Simulation summary

DFT (PBEsol) run on Pd8AuSn6 [R-3] finished: E_form = -0.45 eV/atom
SevenNet-l3i5 (machine-learned potential) run on GaSn₂Bi [I4̄2d] finished: E_form = 0.07 eV/atom
hybrid DFT (HSE06) run on Fe₅Co₄Pd [P4/m] (remark: doubtful: it includes the strain energy of another functional's geometry) finished: E_form = -0.38 eV/atom
DFT (PBEsol) run on Li₂BaGeO₄ [I4̄2m] finished: E_form = -2.25 eV/atom
hybrid DFT (HSE06) run on WRu₂Zn [Fm3̄m] (remark: doubtful: it includes the strain energy of another functional's geometry) finished: E_form = -0.26 eV/atom
PET-MAD-S 1.6+D3(BJ) (machine-learned potential) run on BiSbS₃ [C2/m] finished: E_form = -0.41 eV/atom
rev-vdW-DF2 run on Zr2TiSe6 [C2/m] finished: E_form = -1.28 eV/atom
SevenNet-0 (machine-learned potential) run on Al₂SiTe [I4̄2d] finished: E_form = -0.17 eV/atom
SevenNet-0 (machine-learned potential) run on Pb₄O₂SBr₂ [C2/m] finished: E_form = -1.03 eV/atom
hybrid DFT (HSE06) run on AuCuGe₄P₄ [P2/c] (remark: doubtful: it includes the strain energy of another functional's geometry) finished: E_form = 0.19 eV/atom
r2SCAN+D3(BJ) run on ordered Hf₀.₈Zr₀.₂S₀.₂Te₁.₈ [Cm] finished: E_form = -1.08 eV/atom
TM run on Rb₂In₃ [I4/mmm] (remark: doubtful: it includes the strain energy of another functional's geometry) finished: E_form = -0.12 eV/atom
PBEsol+D3(BJ) run on GeSeTe [C2/m], nanosheet, 1-layer (remark: doubtful: it includes the strain energy of another functional's geometry) finished: E_form = 0.10 eV/atom
DFT (PBEsol) run on MgScHf [P4/nmm] finished: E_form = -0.03 eV/atom
hybrid DFT (HSE06) run on Pb₂GeBr₆ [P3̄1m], nanosheet, 1-layer (remark: doubtful: it includes the strain energy of another functional's geometry) finished: E_form = -0.89 eV/atom
DFT (r2SCAN) run on Sc₅PdNi₄ [P4/mmm] finished: E_form = -0.57 eV/atom
DFT (PBEsol) run on YZr3Al8 [P3m1] finished: E_form = -0.53 eV/atom
HSE06+D3(BJ) run on AsSb₂P₃ [Cm] (remark: doubtful: it includes the strain energy of another functional's geometry) finished: E_form = 0.14 eV/atom
DFT-LDA run on Mn₂CoNi₃Au₂N [Fmm2] (remark: doubtful: it includes the strain energy of another functional's geometry) finished: E_form = -0.05 eV/atom
PET-OMAD-S (machine-learned potential) run on CaSc₄Ga₅ [P4/mmm] finished: E_form = -0.60 eV/atom
DFT-LDA run on Ga₃P₂As [C2/m] (remark: doubtful: it includes the strain energy of another functional's geometry) finished: E_form = -0.23 eV/atom
hybrid DFT (HSE06) run on Zr₃Ti₃GaSb₂ [P6̄2m] finished: E_form = -0.76 eV/atom
rev-vdW-DF2 run on CaRhBi [Pnma] (remark: doubtful: it includes the strain energy of another functional's geometry) finished: E_form = -0.35 eV/atom
DFT (PBEsol) run on Ca2Pd2TeSeO12 [C2] finished: E_form = -1.36 eV/atom